| Compound | Symmetry | Theory | Reflectance at a wavelength of 450 nm [%] | Reflectance at a wavelength of 550 nm [%] | Reflectance at a wavelength of 633 nm [%] | Reflectance at a wavelength of 650 nm [%] |
|---|---|---|---|---|---|---|
| Zn<sub>2</sub>Rh<sub>2</sub>Ca | P4/mbm, #127 | r²SCAN | 46 | 47 | 52 | 53 |
| PdScBa | P4/nmm, #129 | r²SCAN | 33 | 55 | 59 | 58 |
| TaPd2Te3 | P21/m | r2SCAN+rVV10 | 42 | 42 | 40 | 40 |
| BaMg6In4 | P-6m2 | r²SCAN | 72 | 70 | 71 | 70 |
| CrZn8 | I4/mmm | r²SCAN | 67 | 72 | 72 | 73 |
| CuPt<sub>3</sub>Rh<sub>2</sub> | P4/mmm, #123 | r²SCAN | 71 | 75 | 77 | 77 |
| Rh2AuZn3 | Cmmm | r²SCAN | 52 | 55 | 56 | 56 |
| Au<sub>3</sub>Rh<sub>2</sub>Ti<sub>3</sub> | P-62m, #189 | r²SCAN | 52 | 53 | 52 | 53 |
| AgGa2 | I4/mcm | r²SCAN | 80 | 80 | 80 | 80 |
| Ca2NiSi | Amm2 | r²SCAN | 34 | 40 | 48 | 48 |
| Zn<sub>4</sub>Ir<sub>3</sub> | P6<sub>3</sub>/m, #176 | r²SCAN | 55 | 60 | 61 | 61 |
| Rh<sub>2</sub>Se<sub>3</sub> | P-31c, #163 | r²SCAN | 45 | 47 | 48 | 49 |
| Zr4MnZn3 | P4/mmm | r²SCAN | 50 | 51 | 52 | 52 |
| ordered Hf<sub>0.25</sub>Zr<sub>0.75</sub>Cu | Cm, #8 | r²SCAN | 43 | 55 | 61 | 62 |
| BaNi2Zn | R-3m | r²SCAN | 55 | 50 | 52 | 52 |
| CuLa<sub>2</sub>Ca | P4/mmm, #123 | r²SCAN | 52 | 60 | 61 | 61 |